Calculated properties

- NbMoS$_{4}$ (niobium molybdenum sulfide) (Cm), on the lattice of NbMoSe4: r²SCAN+rVV10 DOS within ~0.2 eV of E$_{F}$ 0.371 states/eV per atom
- Heusler MnNi$_{2}$Ge (Fm$\bar{3}$m): GGA-PBEsol volume 12 Å3/atom
- ordered W$_{0.5}$Mo$_{0.5}$SeTe (P3m1), +4.5% shear strain between [11-20] and [0001]: optB88-vdW computed direct band gap 0.992 eV
- O6 Sb1 Sr2 V1 (Pm), +2% uniaxial strain along [100]: vdW-DF-C09 DOS within ~0.2 eV of E$_{F}$ 0.174 states/eV per atom, spin polarisation in the vicinity of the Fermi level 70.24 %, max. atomic spin moment m$_{s}$ 0.638 Bohr magnetons